Simulation summary

* interstitial H impurity in the subsurface of Mo(321) (stepped), 1.8 H atoms/nm², lowest-energy site 2.15–4.3 Å below the surface: r²SCAN+rVV10 on rescaled rev-vdW-DF2 geometries ΔE_abs for ½ H2(g) → H(abs) (exothermic negative) 0.51 eV
* hydroxylated α-cristobalite SiO2(101) (single silanols, 4.9 OH/nm²), reaction O-Ta(NtBu)(NEtMe)2* + H2O → O-Ta(NtBu)(NEtMe)(OH)* + HNEtMe (co-reactant's ligand exchange; following O-H* + Ta(NtBu)(NEtMe)3 → O-Ta(NtBu)(NEtMe)2* + HNEtMe; the grafted Ta is bonded to one O of the surface), 1.63 nm² supercell: transition-state theory on r²SCAN+rVV10 (remark: this method missed its lab check on barriers; a higher saddle may lie on the way; a lower path may exist; the products lie above the transition state; the reference surface relaxed to a lower form) log_10 k(300 °C) for barrier crossing by the adsorbed reactant (k in s⁻¹) 8.2, log_10 k(400 °C) for barrier crossing by the adsorbed reactant (k in s⁻¹) 8.6